First-principles data

Crystal & Symmetry & System & Theory & a_iso(¹⁴N) [MHz] & Dipolar hyperfine coupling T of ¹⁴N (A∥ = A_iso + 2T) [MHz] & ¹⁴N quadrupole coupling constant e²qQ/h [MHz] & Atomic spin population (Voronoi partitioning) [electrons] \\
\hline
wurtzite AlN & P63mc & Y on Al's site next to a vacancy of N, charge 0, spin 1/2, about Cs symmetry, nucleus: N with 4 Al at 1.87 to 1.89 Å, 4.18 Å from the atom with the most spin, mean of 2 alike & PBEsol on HSE06 geometries & 7.80 & 1.03 & -0.07 & 0.021 \\
wurtzite GaN & P63mc & B on Ga's site next to Be on Ga's site, charge 0, spin 1/2, about Cs symmetry, nucleus: N with 1 B at 1.67 Å and 3 Ga at 1.98 to 2.00 Å, 2.51 Å from the atom with the most spin & PBEsol on HSE06 geometries & 14.8 & 5.19 & 1.06 & 0.101 \\